Calculated properties

According to r2SCAN+rVV10, a neutral Se monovacancy in Sb₄Te₂Se (R3̄m) has a change of the net moment by a vacancy of 0.00 μB. At the r2SCAN level, a neutral Ca monovacancy in Ag₃Ca₂ (Cmce) shows a change of the net moment by a vacancy of 0.00 μB.